DFT results

Hf2Zr2TiC4N (C2/m) by r²SCAN → net magnetic moment μ 0.00 μ_B/atom
TiFe5Si2 (P4/mmm, #123) by r²SCAN (remark: the magnetic order is undecided) → net magnetic moment μ 0.51 μ_B/atom